DFT results

A Ni atom occupying a Pt lattice site (site 1 of 3) in Pt₅Al [#65] (substituted fraction x = 1/30) was studied in r2SCAN+rVV10 (remark: doubtful: it includes the strain energy of another functional's geometry), where its substitution energy E_sub equals -0.25 eV.